Calculated properties

Within PBEsol ΔSCF on r2SCAN geometries, N on O's site next to a vacancy of O in rhombohedral LaAlO3 (space group R-3c) (charge +1, atom: Al with 4 O at 1.79 to 1.91 Å and 1 N at 1.86 Å, 1.9 Å from the defect) (remark: such values missed their lab check, which had only other elements) is found to have a ΔBE(Al 2p) vs. defect-free bulk of -0.35 eV.